Calculated properties

Task: estimate the PBEsol on HSE06 geometries result for Ir substituting for Si in quartz (SiO2) [P3221] (charge -3, spin 1, about C1 symmetry, nucleus: O with 1 Si at 1.69 Å and 1 Ir at 1.91 Å, part of the defect, 1.91 Å from the atom with the most spin) (remark: the ground state is unsure; the sign means little, as η is near 1).
Answer: ¹⁷O quadrupole coupling constant -6.06 MHz

Q: What does r2SCAN on HSE06 geometries give for Hg substituting for Ga in InGaZnO4 [P2/m] (Ga and Zn ordered in rows, charge 0, spin 1/2, about Cs symmetry, nucleus: O with 1 Hg at 2.09 Å and 3 In at 2.19 to 2.22 Å, 4.27 Å from the atom with the most spin)?
A: The ¹⁷O quadrupole coupling constant is -5.15 MHz and the N↑ − N↓ in the atom's Voronoi cell is 0.142 electrons.

Q: What does r2SCAN on HSE06 geometries give for Mg substituting for Zr in monoclinic ZrO2 [P21/c] (charge -1, spin 1/2, about C1 symmetry, nucleus: O with 3 Zr at 2.03 to 2.18 Å, 2.87 Å from the atom with the most spin) (remark: this charge is never the stable one)?
A: The ¹⁷O quadrupole coupling constant is -1.08 MHz and the N↑ − N↓ in the atom's Voronoi cell is 0.041 electrons.

Task: estimate the r2SCAN on HSE06 geometries result for Cr substituting for Hf in baddeleyite-type HfO2 (charge 0, spin 1, about C1 symmetry, nucleus: O with 1 Cr at 1.89 Å and 2 Hf at 2.06 Å, 1.89 Å from the atom with the most spin).
Answer: ¹⁷O quadrupole coupling constant -3.26 MHz and N↑ − N↓ in the atom's Voronoi cell 0.034 electrons

Q: What does PBEsol on HSE06 geometries give for Fe at an interstitial site in alpha-Al2O3 [R-3c] (charge -1, spin 1/2, about C1 symmetry, nucleus: O with 3 Al at 1.73 to 1.87 Å, 2.77 Å from the atom with the most spin) (remark: this charge is never the stable one; the sign means little, as η is near 1)?
A: The ¹⁷O quadrupole coupling constant is 1.62 MHz.

Q: What does r2SCAN on HSE06 geometries give for the O self-interstitial adjacent to Al substituting for Ga in monoclinic Ga2O3 (charge -1, spin 1/2, on the Ga site with 6 O at a mean 2.00 Å, about C1 symmetry, nucleus: O with 3 Ga at 1.87 to 1.93 Å and 1 O at 2.13 Å, 2.13 Å from the atom with the most spin) (remark: this charge is never the stable one)?
A: The ¹⁷O quadrupole coupling constant is 2.60 MHz and the N↑ − N↓ in the atom's Voronoi cell is 0.176 electrons.

Task: estimate the DD-PBE0 on HSE06 geometries result for F substituting for O in rutile (TiO2) (charge 0, spin 1/2, about Cs symmetry, nucleus: O with 3 Ti at 1.88 to 1.98 Å, 1.98 Å from the atom with the most spin) (remark: the sign means little, as η is near 1).
Answer: ¹⁷O quadrupole coupling constant 1.09 MHz

Q: What does r2SCAN on HSE06 geometries give for Cu on Zn's site next to a vacancy of Zn in wurtzite ZnO [P63mc] (charge +1, spin 2, about C1 symmetry, nucleus: O with 3 Zn at 2.00 to 2.02 Å, 3.87 Å from the atom with the most spin) (remark: the ground state is unsure; sensitive to the k-mesh)?
A: The ¹⁷O quadrupole coupling constant is -7.44 MHz and the N↑ − N↓ in the atom's Voronoi cell is 0.595 electrons.